Computed values

1L-PtS$_2$/1L-TiNBr; HSE06 with r2SCAN's spin-orbit shift; computed bandgap of TiNBr 1.60 eV; computed bandgap of PtS$_2$ 2.62 eV
1L-PtSSe/1L-Mo$_{0.75}$W$_{0.25}$Te$_2$; HSE06 with r2SCAN's spin-orbit shift; computed bandgap of Mo$_{0.75}$W$_{0.25}$Te$_2$ 1.33 eV; computed bandgap of PtSSe 2.11 eV
1L-WTeSe/1L-GaSe; HSE06 with r2SCAN's spin-orbit shift; computed bandgap of GaSe 2.98 eV; computed bandgap of WTeSe 1.49 eV
1L-PtSTe/1L-MoO$_3$; HSE06 with r2SCAN's spin-orbit shift (remark: unreliable, as it has next to no gap); computed bandgap of MoO$_3$ 3.04 eV; computed bandgap of PtSTe 1.23 eV
1L-BN/1L-WSTe; HSE06 with r2SCAN's spin-orbit shift; computed bandgap of WSTe 1.65 eV; computed bandgap of BN 5.65 eV
1L-SnS/1L-BiTeBr; HSE06 with r2SCAN's spin-orbit shift (remark: unreliable, as it has next to no gap); computed bandgap of BiTeBr 1.41 eV; computed bandgap of SnS 2.13 eV
1L-MoTe$_2$/1L-PtTeS; HSE06 with r2SCAN's spin-orbit shift (remark: unreliable, as it has next to no gap); computed bandgap of PtTeS 1.23 eV; computed bandgap of MoTe$_2$ 1.37 eV
PtSeTe on PtSe2; HSE06 with r2SCAN's spin-orbit shift; computed bandgap of PtSe$_2$ 1.74 eV; computed bandgap of PtSeTe 1.13 eV
1L-PtTeS/1L-BiClTe; HSE06 with r2SCAN's spin-orbit shift; computed bandgap of BiClTe 1.54 eV; computed bandgap of PtTeS 1.23 eV
MgI2 on WSe2; HSE06 with r2SCAN's spin-orbit shift; computed bandgap of WSe$_2$ 1.72 eV; computed bandgap of MgI$_2$ 4.25 eV
1L-Mo$_{0.5}$W$_{0.5}$S$_2$/1L-PbFI; HSE06 with r2SCAN's spin-orbit shift; computed bandgap of PbFI 2.77 eV; computed bandgap of Mo$_{0.5}$W$_{0.5}$S$_2$ 2.05 eV
1L-WSeS/1L-PtTeS; HSE06 with r2SCAN's spin-orbit shift; computed bandgap of PtTeS 1.23 eV; computed bandgap of WSeS 1.90 eV
SnS on MoSe2; HSE06 with r2SCAN's spin-orbit shift; computed bandgap of MoSe$_2$ 1.79 eV; computed bandgap of SnS 2.13 eV
CdBr2 on CdI2; HSE06 with r2SCAN's spin-orbit shift; computed bandgap of CdI$_2$ 3.12 eV; computed bandgap of CdBr$_2$ 4.38 eV
1L-Sb$_2$Te$_2$Se/1L-MoTe$_2$; HSE06 with r2SCAN's spin-orbit shift; computed bandgap of MoTe$_2$ 1.37 eV; computed bandgap of Sb$_2$Te$_2$Se 0.762 eV
WSi2N4 on HfS2; HSE06 with r2SCAN's spin-orbit shift; computed bandgap of HfS$_2$ 2.01 eV; computed bandgap of WSi$_2$N$_4$ 2.73 eV
MgBr2 on WSe2; HSE06 with r2SCAN's spin-orbit shift; computed bandgap of WSe$_2$ 1.72 eV; computed bandgap of MgBr$_2$ 5.90 eV
1L-LaOBr/1L-BiOBr; HSE06 with r2SCAN's spin-orbit shift; computed bandgap of BiOBr 3.08 eV; computed bandgap of LaOBr 5.54 eV
1L-Bi$_2$Te$_2$Se/1L-MoO$_3$; HSE06 with r2SCAN's spin-orbit shift (remark: unreliable, as it has next to no gap); computed bandgap of MoO$_3$ 3.04 eV
GeI2 on MoSi2N4; HSE06 with r2SCAN's spin-orbit shift; computed bandgap of MoSi$_2$N$_4$ 2.40 eV; computed bandgap of GeI$_2$ 2.66 eV
1L-SrFI/1L-Mo$_{0.5}$W$_{0.5}$S$_2$; HSE06 with r2SCAN's spin-orbit shift; computed bandgap of Mo$_{0.5}$W$_{0.5}$S$_2$ 2.05 eV; computed bandgap of SrFI 5.42 eV
ZnPS3 on SnS2; HSE06 with r2SCAN's spin-orbit shift; computed bandgap of SnS$_2$ 2.46 eV; computed bandgap of ZnPS$_3$ 3.43 eV
HgI2 on BiTeI; HSE06 with r2SCAN's spin-orbit shift; computed bandgap of BiTeI 1.17 eV; computed bandgap of HgI$_2$ 2.56 eV
WTe2 on ZrSe2; HSE06 with r2SCAN's spin-orbit shift (remark: unreliable, as it has next to no gap); computed bandgap of ZrSe$_2$ 1.08 eV; computed bandgap of WTe$_2$ 1.14 eV
1L-BiOCl/1L-PbFI; HSE06 with r2SCAN's spin-orbit shift; computed bandgap of PbFI 2.77 eV; computed bandgap of BiOCl 3.51 eV
1L-SnS$_2$/1L-Mo$_{0.75}$W$_{0.25}$Se$_2$; HSE06 with r2SCAN's spin-orbit shift; computed bandgap of Mo$_{0.75}$W$_{0.25}$Se$_2$ 1.78 eV; computed bandgap of SnS$_2$ 2.46 eV
1L-WSi$_2$N$_4$/1L-HfNBr; HSE06 with r2SCAN's spin-orbit shift; computed bandgap of HfNBr 2.97 eV; computed bandgap of WSi$_2$N$_4$ 2.73 eV
CH on MoO3; HSE06 with r2SCAN's spin-orbit shift (remark: unreliable, as it has next to no gap); computed bandgap of MoO$_3$ 3.04 eV; computed bandgap of CH 4.32 eV
1L-InSe/1L-CdI$_2$; HSE06 with r2SCAN's spin-orbit shift; computed bandgap of CdI$_2$ 3.12 eV; computed bandgap of InSe 2.39 eV
1L-PtSTe/1L-InSe; HSE06 with r2SCAN's spin-orbit shift; computed bandgap of InSe 2.39 eV; computed bandgap of PtSTe 1.23 eV
1L-InSe/1L-MoSe$_2$; HSE06 with r2SCAN's spin-orbit shift; computed bandgap of MoSe$_2$ 1.79 eV; computed bandgap of InSe 2.39 eV
WTeS on GaSe; HSE06 with r2SCAN's spin-orbit shift; computed bandgap of GaSe 2.98 eV; computed bandgap of WTeS 1.65 eV